Computed values

crystal  space group  case  theory  remark  result
orthorhombic Cs₂SiAs₂  Ibam, No. 72  -  r2SCAN+rVV10 and r2SCAN  -  frequency ω of the strongest infrared-active mode 344 cm-1; I_IR of the strongest band 794 km/mol; infrared intensity sum 1070 km/mol; max. polar LO freq. 395 cm-1
rhombohedral Rb₃(CO₃)F  R3̄c, No. 167  -  r²SCAN  -  c_V(298 K) 0.466 J/g·K
trigonal LaAgZnAs₂  P3m1, No. 156  holes in the valence band  HSE06 + SOC  -  peak thermoelectric power factor per relaxation time at room temperature 8.1 ×10¹⁰ W/(m K² s); peak thermoelectric power factor per relaxation time at 600 K 28 ×10¹⁰ W/(m K² s); peak thermoelectric power factor per relaxation time at 900 K 55 ×10¹⁰ W/(m K² s)
triclinic Pr₅C₂Cl₉  P1̄, No. 2  -  r²SCAN  has imaginary modes; without LO-TO splitting  ω_max(Γ) 1133 cm-1
Ga2AlTe3  C2/m  -  HSE06  -  high-frequency dielectric constant ε_∞ 7.77; refractive index (RI) 2.79; linear birefringence 0.395; reflectance R (hν < E_g) 0.223; electronic part of the polarisability (α_el) 30.6 Å³ per formula unit
hexagonal CuAuAl₂O₄  P6̄m2, No. 187  T = 600 K  r²SCAN  -  cutoff frequency for 50% of the phonon heat transport 160 cm-1; cutoff frequency for 90% of the phonon heat transport 417 cm-1
triclinic BaZnP₂O₇ (barium zinc diphosphate)  P1̄, No. 2  -  r²SCAN  -  static ε_r 8.8
rhombohedral Ba₇Ti₂Ta₄O₂₁  R3̄m, No. 166  T = 600 K  r²SCAN  -  a-axis phonon thermal conductivity κ_ph 2.2 W m⁻¹ K⁻¹; lattice contribution to the b-axis thermal conductivity 2.2 W m⁻¹ K⁻¹; phonon thermal conductivity parallel to c 1.7 W m⁻¹ K⁻¹